DFT results

mBEEF predicts that Sb substituting for Sn (next to 4 S and 2 Se) in ZrSnS3Se in C2/m (1 in 4) (remark: doubtful: it includes the strain energy of another functional's geometry) has a substitution energy E_sub of 0.50 eV.
r2SCAN meta-GGA predicts that substitutional Al on the Si site (Al_Si) in TaIrSi in #62 (on 1 of 8 sublattice sites) has a substitution energy E_sub of 0.74 eV.
HSE06 hybrid DFT predicts that substitutional Au on the Ru site (Au_Ru) (8-fold site) in Y3Ru3Zn8 in #12 (on 1 of 6 sublattice sites) has a substitution energy E_sub of -0.03 eV.
PET-OMat-S (machine-learned potential) gives substitutional Fe on the Co site (Fe_Co) (8-fold site) in Co3Cu2Al8 in #65 (on 1 of 6 sublattice sites) a substitution energy E_sub of 0.74 eV.
HSE06 hybrid DFT gives substitutional Bi on the Te site (Bi_Te) (site 2 of 2) in ordered ZnS0.75Te0.25 in #160 (on 1 of 6 sublattice sites) a substitution energy E_sub of 2.02 eV.
HSE06 hybrid DFT gives S substituting for Cl in Rb2TiCl4Br2 in I4/mmm (1 in 16) a substitution energy E_sub of 2.57 eV.
HSE06 hybrid DFT predicts that substitutional Zn on the Ga site (Zn_Ga) in ScGaAl in #187 (on 1 of 12 sublattice sites) has a substitution energy E_sub of 0.14 eV.
r2SCAN+D3(BJ) predicts that substitutional Ba on the Rb site (Ba_Rb) in RbNbOBr4 in #5 (on 1 of 4 sublattice sites) has a substitution energy E_sub of -2.12 eV.
r2SCAN meta-GGA gives substitutional Si on the Al site (Si_Al) in HfCu2Al in #194 (on 1 of 8 sublattice sites) a substitution energy E_sub of 0.07 eV.
r2SCAN+D3(BJ) predicts that substitutional Sb on the Te site (Sb_Te) (site 2 of 2) in BiTe2Br4 in #2 (on 1 of 8 sublattice sites) has a substitution energy E_sub of 0.23 eV.
PET-OMat-S (machine-learned potential) gives substitutional Ga on the Zr site (Ga_Zr) in B1 zirconium carbide (on 1 of 16 sublattice sites) a substitution energy E_sub of 5.44 eV.
rVV10 predicts that substitutional Pb on the Mo site (Pb_Mo) in α-molybdenum ditelluride (on 1 of 8 sublattice sites) (remark: doubtful) has a substitution energy E_sub of 3.08 eV.
DFT-LDA predicts that Mg substituting for Cu (site 1 of 2) in Cu3SbS4 in Pmn21 (1 in 12) (remark: doubtful: it includes the strain energy of another functional's geometry) has a substitution energy E_sub of -1.41 eV.
MS-B86bl gives substitutional Ba on the Zr site (Ba_Zr) in ZrO2 (zirconia) in #29 (on 1 of 16 sublattice sites) (remark: doubtful: it includes the strain energy of another functional's geometry) a substitution energy E_sub of 7.15 eV.
WC gives substitutional Pt on the Al site (Pt_Al) in chalcopyrite silver aluminum sulfide (on 1 of 10 sublattice sites) (remark: doubtful: it includes the strain energy of another functional's geometry) a substitution energy E_sub of 4.33 eV.
DFT (PBEsol) predicts that substitutional Re on the Nb site (Re_Nb) in WC-type niobium nitride (on 1 of 18 sublattice sites) has a substitution energy E_sub of 2.94 eV.
DFT (PBEsol) gives substitutional Nb on the Ta site (Nb_Ta) in TaAu4 in #139 (on 1 of 5 sublattice sites) a substitution energy E_sub of -0.16 eV.
HSE06 hybrid DFT gives substitutional Ge on the Al site (Ge_Al) in Hf2Cr3Al in #166 (on 1 of 4 sublattice sites) a substitution energy E_sub of -0.74 eV.
r2SCAN meta-GGA gives substitutional Au on the Ru site (Au_Ru) in CaRu2Ga3 in #63 (on 1 of 8 sublattice sites) a substitution energy E_sub of -0.19 eV.
r2SCAN meta-GGA gives substitutional Pt on the Ni site (Pt_Ni) in L12 Ni3Fe in #221 (on 1 of 24 sublattice sites) a substitution energy E_sub of -0.29 eV.
SOGGA gives substitutional Zn on the Sn site (Zn_Sn) in IrSn2 in #225 (on 1 of 16 sublattice sites) (remark: doubtful: it includes the strain energy of another functional's geometry) a substitution energy E_sub of 0.70 eV.
r2SCAN meta-GGA gives substitutional Mo on the Nb site (Mo_Nb) in NbMnFeAl in #216 (on 1 of 8 sublattice sites) (remark: doubtful) a substitution energy E_sub of 0.56 eV.
r2SCAN+rVV10 predicts that substitutional Cu on the Rh site (Cu_Rh) (13-fold site) in MoRh3Al2 in #123 (on 1 of 12 sublattice sites) has a substitution energy E_sub of 1.54 eV.
BLYP gives substitutional Bi on the Sn site (Bi_Sn) (next to 2 Ge and 2 Sn) in ordered Sn0.5Ge0.25Si0.25 in #24 (on 1 of 16 sublattice sites) (remark: doubtful: it includes the strain energy of another functional's geometry) a substitution energy E_sub of 0.29 eV.